Q: What does HSE06 on r2SCAN geometries give for a Zn atom (with a share of the trapped electrons; neighbours O at 2.07, 2.09 and 2.11 Å; nearest metal Zn at 2.79 Å; 1.62 Å from the defect) at an O vacancy (charge 0; the missing O was bonded to 1 In and 3 Zn; nearest metals Zn at 1.6 Å, In at 1.7 Å, Zn at 1.8 Å, Zn at 2.8 Å and Zn at 3.3 Å) in amorphous InGaZnO<sub>4</sub> (a-InGaZnO<sub>4</sub>) (remark: such values missed their lab check; a learned potential made the glass; includes a lasting rearrangement of the glass)?
A: The C_Q(⁶⁷Zn) is -13.9 MHz and the asymmetry parameter η of the electric field gradient tensor is 0.38.